Computed values

(110)-oriented molybdenum with 21.5 × 10¹⁴ hydrogen atoms/cm² added to its bare surface, recoil ejection of H from the surface, momentum imparted along the outward normal to the topmost atom, H, held to the surface by 2 H-Mo bonds, 0.84 nm² surface cell at 0 K
functional: r2SCAN molecular dynamics
remark: this method missed its lab check on differences between elements' cohesive energies
threshold recoil energy: 2.66 eV
ratio of the threshold recoil energy to the frozen-atom removal energy: 1.01

fluorinated bixbyite In2O3(111), with 10.1 F per nm², recoil ejection of O from the surface, O atom 1.27 Å below the topmost atom, with 3 O-In bonds to the surface, recoil along the outward surface normal, 1.78 nm² cell, 0 K
functional: r2SCAN molecular dynamics
remark: not checked against measurements
threshold recoil energy: 7.01 eV
ratio of the threshold recoil energy to the frozen-atom removal energy: 1.08

Br-for-OH exchanged (0.9 nm⁻²) reconstructed amorphous InGaZnO$_4$ with OH, recoil ejection of Br from the surface, Br recoil perpendicular to and away from the surface, outermost site, 1 Br–In surface bond, cell area 1.16 nm², 0 K
functional: r2SCAN molecular dynamics
remark: not checked against measurements; it probably comes clear as an ion, and the cost of making it neutral is counted; a learned potential made the glass
threshold recoil energy: 4.33 eV
ratio of the threshold recoil energy to the frozen-atom removal energy: 1.12

HCl/Ge(100) at a coverage of 3.1 HCl per nm² (starting from the clean p(2×2) buckled-dimer surface), recoil ejection of GeCl from the surface, GeCl group with 3 Ge–Ge bonds to the solid and its Ge at 2.03 Å below the outermost atom, launched as a whole along the outward normal, 1.28 nm² surface cell, T = 0 K
functional: r2SCAN molecular dynamics
remark: this method missed its lab check on differences between elements' cohesive energies; a weaker kick sends it skimming sideways, and might free it in the end; the threshold for a recoil of one of its atoms alone could be quite different
threshold recoil energy: 6.69 eV
ratio of the threshold recoil energy to the frozen-atom removal energy: 1.31

Si(100)-(2×1):H surface (one H per dimer atom) after substitution of I for H at 0.8 sites/nm², recoil ejection of I from the surface, I recoil perpendicular to and away from the surface, outermost site, 1 I–Si surface bond, cell area 1.18 nm², 0 K
functional: r2SCAN molecular dynamics
remark: this method missed its lab check on differences between elements' cohesive energies
threshold recoil energy: 4.14 eV
ratio of the threshold recoil energy to the frozen-atom removal energy: 1.35

initially bare TiN(100), then modified (added F: 8.4 per nm²), recoil ejection of TiF from the surface, kick along the outward normal to the group TiF as a whole, which has 5 Ti-N bonds to the surface and whose Ti lies 1.77 Å below the highest atom, 0.71 nm² cell at 0 K
functional: r2SCAN molecular dynamics
remark: not checked against measurements; a weaker kick sends it skimming sideways, and might free it in the end; the threshold for a recoil of one of its atoms alone could be quite different
threshold recoil energy: 10.5 eV
ratio of the threshold recoil energy to the frozen-atom removal energy: 1.27

hydroxylated α-Al2O3(0001), with 5.1 terminal OH and 5.1 bridging OH per nm², recoil ejection of Al(OH) from the surface, COM kick to Al(OH) along the outward normal, 3 Al-O bonds to slab, group's Al at depth 2.31 Å from topmost atom, A$_{cell}$ = 1.37 nm², T = 0 K
functional: r2SCAN molecular dynamics
remark: not checked against measurements; the threshold for a recoil of one of its atoms alone could be quite different
threshold recoil energy: 14.6 eV
ratio of the threshold recoil energy to the frozen-atom removal energy: 1.32